Simulation summary

## alpha-quartz SiO2, Zr-for-Si substitution paired with a Zr-for-Si substitution, charge +1, spin 1/2, about C1 symmetry, nucleus: Si with 4 O at 1.61 Å, 4.24 Å from the atom with the most spin
DD-PBE0 on HSE06 geometries results
integrated spin magnetization in the atom's Voronoi volume: 0.000 electrons

## amorphous InZnO_x (In/Zn = 1/1), O atom (bonded to 2 In and 2 Zn; 3.71 Å from the defect) at interstitial H (charge +1; as a hydroxyl; nearest metals In at 2.4 Å, Zn at 2.4 Å, In at 2.7 Å, Zn at 2.7 Å and In at 2.7 Å)
LAK on r2SCAN geometries results
remark: such values missed their lab check; a learned potential made the glass
¹⁷O QCC (C_Q): -3.45 MHz